Calculated properties

CuFePt2F12 (P-1) | MACE-MPA-0 (machine-learned potential) | average volume per atom: 14 Å3/atom
K2CuAsCl6 (#225), constrained to the K2CuSbCl6 lattice | rev-vdW-DF2 | calculated band-gap energy: 0.4 eV
Mn3Ni3AsP2 (#174), biaxially strained by +2.4% in the (0001) plane | PBE | net spin moment: 0.8 μB/atom
ordered Cd0.8Hg0.2Te (#44), +1.5% strain along [100], no Poisson relaxation | LDA | effective mass of electrons: 0.03 m_0